Calculated properties

Compound	System	Theory	Remark	ΔE_seg (L9 → L1, surface layer), <0 favourable [eV]	E_seg, 9th → 4th layer, under a dimer row (negative if favorable) [eV]
clean Si(001)-2×1, strained by −3.0% in its plane	neutral Te atom on Si's site, 2.22 nm² cell	rev-vdW-DF2//r2SCAN+rVV10	r2SCAN+rVV10 missed its lab check; includes a rearrangement of the surface; may include the trapping of the dopant's carrier	-3.35	-0.97